First-principles data

Q: What does r²SCAN give for Mg3SnSi2O8 (space group C2/m, monoclinic) ((100) plane strained biaxially by -1%)?
A: The electron effective mass m* is 2.03 m_e.

Task: estimate the PBEsol result for Cu2HPO4 (space group P1, triclinic).
Answer: electron effective mass m* 0.80 m_e

Task: estimate the GLLB-SC result for C4H5IN2O (space group P-1, triclinic) (remark: doubtful).
Answer: electron effective mass m* 1.70 m_e

Task: estimate the r²SCAN result for PbTi2SnO6 (space group Amm2, orthorhombic) (ε_[100] = -0.5%, uniaxial) (remark: doubtful).
Answer: electron effective mass m* 1.28 m_e

Task: estimate the r2SCAN+D3(BJ) result for C18H14N2O2Te2 (space group P21/c, monoclinic).
Answer: electron effective mass m* 3.89 m_e

Q: What does r²SCAN give for SbIn3Se6 (space group P21/m, monoclinic) (with the lattice vectors of SbIn3S6)?
A: The electron effective mass m* is 0.45 m_e.

Q: What does LDA give for ScC3O6H3 (space group R3m, rhombohedral)?
A: The electron effective mass m* is 1.21 m_e.

Task: estimate the rSCAN result for Ti2HgBr4 (space group C2/m, monoclinic) (remark: doubtful: the gap is so narrow that the bands may be inverted).
Answer: electron effective mass m* 1.46 m_e